- TiN (P63/mmc): r2SCAN meta-GGA crystal density 5.23 g/cm3, E_coh 6.45 eV per atom, total density of states (TDOS) at E_F 0.369 per eV per atom; vs lab value: TiN (Fm-3m): cohesive energy 305 kcal/mol, or 6.61 eV per atom; TiN (face-centred cubic, Fm-3m): density 5.43 g/cm³
- YAu3 (P63/mmc): DFT (PBE) crystal density 13.82 g/cm3, E_coh 4.02 eV per atom, total density of states (TDOS) at E_F 0.40 per eV per atom
- orthorhombic RbAgScF₆ (Imma): a study of an altermagnet's splitting in HSE06 (with r²SCAN+rVV10's k-mesh correction) HSE06 mean altermagnetic band splitting 0.043 eV
- K2OsBr6 (C2/m): r2SCAN meta-GGA crystal density 4.44 g/cm3, ΔE vs. competing phases -44 meV/atom, E_coh 3.04 eV per atom
- rhombohedral AlZrGe₂N₅ (R3m): r2SCAN meta-GGA heat of formation -0.8 eV per atom
- tetragonal V₉Ir₇ (I4/mmm): DFT (PBE) volume per atom 14 A^3/atom
- HfPtSb (F-43m): r2SCAN meta-GGA volume per atom 22 A^3/atom
- cubic RbAlF₃ (Fm-3m): r2SCAN meta-GGA crystal density 3.46 g/cm3, ΔE vs. competing phases 321 meV/atom, E_coh 4.41 eV per atom